Computed values

MgHfWO$_{6}$ in No. 102 by r2SCAN → Kurtz–Perry effective second-harmonic generation coefficient d$_{KP}$ 1.28 pm/V, maximum second-order NLO coefficient d for co-polarized fundamental and SH waves 2.68 pm/V, Miller coefficient 0.025 pm/V
Zn$_{2}$SiTe$_{4}$ in No. 121 by r2SCAN + spin-orbit coupling → intrinsic electrical conductivity divided by the relaxation time at 900 K 0.0019 ×10¹⁸ per Ω m s
HgZnSe2 in Cm by HSE06 + spin-orbit coupling → thermoelectric power of the undoped crystal along its lowest-resistivity direction at 600 K -409 uV/K, thermoelectric power of the undoped crystal along its lowest-resistivity direction at 900 K -289 uV/K, intrinsic thermopower along the second most conductive direction at 600 K -613 uV/K, intrinsic thermopower along the second most conductive direction at 900 K -403 uV/K, intrinsic thermopower along the third most conductive direction at 600 K -602 uV/K, intrinsic thermopower along the third most conductive direction at 900 K -394 uV/K
inverse spinel NiGa$_{2}$O$_{4}$ in No. 91 by r2SCAN+U and PBEsol+U → maximum longitudinal piezoelectric modulus e 0.00 C m⁻², highest longitudinal piezoelectric charge constant d 0.0 pC/N, maximum shear piezoelectric charge constant 0.0 pC/N, magnitude of the piezoelectric charge constant under hydrostatic pressure 0.0 pC/N, maximum longitudinal piezoelectric voltage coefficient 0.0 mV m/N, maximum k_t² 0.0 %
Rb$_{2}$W$_{2}$O$_{7}$ in No. 14 by r2SCAN → highest infrared-active longitudinal optical mode frequency 921 cm-1
HfCu$_{2}$P$_{2}$ in No. 164, free holes by r2SCAN + spin-orbit coupling (remark: The undoped crystal's own electrons and holes change the coefficient by 10 μV/K or more up to 10²¹ per cm³ at 300 K, up to 10²¹ at 600 K and up to 10²¹ at 900 K, and the second set's often at heavier doping and lower temperature too. Those values, of which some even have their sign reversed, hang on the overlap, and on giving electrons and holes the same relaxation time. r2SCAN can close a real gap) → maximum PF/τ at 300 K 0.23 ×10¹⁰ W/(m K² s), maximum PF/τ at 600 K 1.0 ×10¹⁰ W/(m K² s), maximum PF/τ at 900 K 2.8 ×10¹⁰ W/(m K² s)
chalcopyrite MgSiN2 in I-42d, electrons by HSE06 + spin-orbit coupling → Seebeck coefficient S at T = 900 K and doping concentration 1e+18 cm⁻³ -522 uV/K, Seebeck coefficient S at T = 900 K and doping concentration 1e+19 cm⁻³ -326 uV/K, Seebeck coefficient S at T = 900 K and doping concentration 1e+20 cm⁻³ -145 uV/K
Ti4SiN3 in P63/mmc by r2SCAN → vibrational Helmholtz energy A$_{vib}$ at 50 K 68 meV/atom, vibrational Helmholtz energy A$_{vib}$ at 100 K 67 meV/atom, vibrational Helmholtz energy A$_{vib}$ at 200 K 61 meV/atom, vibrational Helmholtz energy A$_{vib}$ at 298 K 47 meV/atom, vibrational Helmholtz energy A$_{vib}$ at 600 K -31 meV/atom, vibrational Helmholtz energy A$_{vib}$ at 1000 K -190 meV/atom
Pd$_{3}$Ga$_{7}$ in No. 229 by HSE06 + spin-orbit coupling → intrinsic electrical conductivity divided by the relaxation time at 300 K 600 ×10¹⁸ per Ω m s, intrinsic electrical conductivity divided by the relaxation time at 600 K 600 ×10¹⁸ per Ω m s, intrinsic electrical conductivity divided by the relaxation time at 900 K 600 ×10¹⁸ per Ω m s
orthorhombic gadolinium orthoferrite, at 600 K by r2SCAN+U → 50% quantile of the κ$_{L}$-weighted phonon frequency distribution 62 cm-1, 90% quantile of the κ$_{L}$-weighted phonon frequency distribution 258 cm-1
M-ErTaO$_{4}$, at 300 K by r2SCAN → ω at 50% κ$_{ph}$ accumulation (100 nm grains) 86 cm-1, ω at 90% κ$_{ph}$ accumulation (100 nm grains) 365 cm-1
La$_{3}$AgO$_{6}$ in No. 10, n-type carriers by HSE06 + spin-orbit coupling → Seebeck coefficient S at T = 300 K and doping concentration 1e+18 cm⁻³ -586 uV/K, Seebeck coefficient S at T = 300 K and doping concentration 1e+19 cm⁻³ -389 uV/K, Seebeck coefficient S at T = 300 K and doping concentration 1e+20 cm⁻³ -200 uV/K, Seebeck coefficient S at T = 300 K and doping concentration 1e+21 cm⁻³ -49 uV/K
Sr$_{2}$(PO$_{4}$)I in No. 14 by r2SCAN → electron Fröhlich coupling constant 3.07, e⁻ polaron binding energy 100 meV, effective mass of the electron polaron 0.79 m_0, Fröhlich α (holes) 7.38, mean longitudinal optical phonon energy 31 meV
Ba$_{3}$In(BO$_{3}$)$_{3}$ in No. 148, n-type carriers by r2SCAN + spin-orbit coupling → Seebeck coefficient S at T = 300 K and doping concentration 1e+18 cm⁻³ -438 uV/K, Seebeck coefficient S at T = 300 K and doping concentration 1e+19 cm⁻³ -245 uV/K, Seebeck coefficient S at T = 300 K and doping concentration 1e+20 cm⁻³ -87 uV/K, Seebeck coefficient S at T = 300 K and doping concentration 1e+21 cm⁻³ -15 uV/K
wurtzite CuI in No. 186 by r2SCAN + spin-orbit coupling → Seebeck coefficient at zero doping and T = 900 K -620 uV/K
stannite Cu$_{2}$CdGeTe$_{4}$ by r2SCAN + spin-orbit coupling (remark: The undoped crystal's own electrons and holes change the coefficient by 10 μV/K or more up to 10¹⁹ per cm³ at 300 K, up to 10²⁰ at 600 K and up to 10²⁰ at 900 K, and the second set's often at heavier doping and lower temperature too. Those values, of which some even have their sign reversed, hang on the gap, and on giving electrons and holes the same relaxation time. r2SCAN usually makes a gap too narrow. HSE06 gives these bands a gap of 0.48 eV) → Seebeck coefficient S$_{a}$ of the undoped material at 300 K -62 uV/K, Seebeck coefficient S$_{a}$ of the undoped material at 600 K -56 uV/K, Seebeck coefficient S$_{a}$ of the undoped material at 900 K -42 uV/K, thermoelectric power of the undoped crystal parallel to the c axis at 300 K -19 uV/K, thermoelectric power of the undoped crystal parallel to the c axis at 600 K -11 uV/K, thermoelectric power of the undoped crystal parallel to the c axis at 900 K 9 uV/K